the gas-phase dissociative electron attachment e⁻ + PdOCl → PdCl⁻ + O; ωB97M-V//ωB97X-D3(BJ) (remark: not checked against measurements); 0 K thermochemical limit for the reaction: 0.28 eV
WSi2 (#139), C11b crystal, compressed along [001], cell otherwise free to relax; DFT (r2SCAN) (remark: past the first instability in r2SCAN); d(Si–Si) of the most stretched bond at a compressive strain of 18%: 2.656 Å; d(Si–Si) of the most stretched bond at a compressive strain of 20%: 2.665 Å; d(Si–Si) of the most stretched bond at a compressive strain of 22%: 2.670 Å; d(Si–Si) of the most stretched bond at a compressive strain of 24%: 2.671 Å; d(Si–Si) of the most stretched bond at a compressive strain of 26%: 2.685 Å; d(Si–Si) of the most stretched bond at a compressive strain of 28%: 2.697 Å
surface reaction Ta(NH2)F5* → TaF5* + NH2* on the N termination of ε-phase TaN(10-11); optB88-vdW//rev-vdW-DF2 (remark: this method puts whole depositions too far uphill; a bond is so stretched that an adsorbate may be little more than its pieces); reaction energy with each species adsorbed separately: -1.24 eV
gas-phase reaction Si(CH3)3(OCH3) + Si(OH)(OSiH3)3 → Si(CH3)3(OSi(OSiH3)3) + CH3OH, second reactant: a molecular model of a lone silanol; surface modeled: silica; ωB97X-D3(BJ); Si-O distance (new bond, first product): 1.66 Å; Mayer bond index for the Si-O bond formed in the first product: 1.03; net atomic charge on the first product's reaction-site Si from Hirshfeld population analysis: 0.46 e; r(H–O) for the bond formed in the second product: 0.96 Å; Mayer's bond order for the new hydrogen-oxygen bond in the second-listed product: 0.98
surface reaction CH3CH2CH2C(a) → CH3CH2CHC(a) + H(a) on the Si termination of TiSi(210) (unit cell axes b < c < a); r²SCAN+rVV10//rev-vdW-DF2 (remark: the same calculation in rev-vdW-DF2 missed its lab check); intrinsic activation energy of the surface step, from the adsorbed reactant: 0.66 eV
Si, substitutional Ni atom (NiSi); DFT (r2SCAN); Ni–Si nearest-neighbour bond length for charge 0: 2.21 Å; Ni displacement from the ideal lattice site, charge state 0: 0.22 Å; Ni–Si nearest-neighbour bond length for charge -1: 2.21 Å; Ni displacement from the ideal lattice site, charge state -1: 0.18 Å
ZrO2:Ce (Pca2₁, Ce on 6.25% of cation sites), lattice-matched to the polar phase's (001) plane under -1% biaxial strain, own minimum-energy orientation, cation disorder from a single Zr30Ce2O64 SQS; DFT-PBEsol (remark: not checked against measurements); shortest pseudocubic lattice parameter: 5.026 Å; middle pseudocubic lattice parameter: 5.134 Å; long-axis lattice parameter of the pseudocubic cell: 5.221 Å
Ca2Hg (#62), crystal structure from r2SCAN, cell edges b, a, c in order of increasing length; r²SCAN + spin-orbit coupling; ρ₀λ product along a (constant mean free path approximation): 39.5 ×10⁻¹⁶ Ω m²; product of bulk resistivity and electron mean free path for current along b, with constant mean free path: 15.6 ×10⁻¹⁶ Ω m²; (ρ₀λ)_c, constant mean free path: 49.9 ×10⁻¹⁶ Ω m²; ρ·λ (constant-MFP model, with ρ taken as 3/Tr σ): 27.4 ×10⁻¹⁶ Ω m²